Simulation summary

ordered Nb0.25Ta0.75O2 (C2/m) by LAK (remark: doubtful: it includes the strain energy of another functional's geometry) => formation energy -2.88 eV/atom
Cs2H2SeSO8 (Pc) by PBE => volume 18.8 Å³/atom